Calculated properties

| Formula | Symmetry | Case | Functional | Energy of substitution [eV] |
|---|---|---|---|---|
| Sr2AgGa3Al4 | P-4m2 | Li_Ag center, site fraction 1/4 | DFT (r2SCAN) | 0.15 |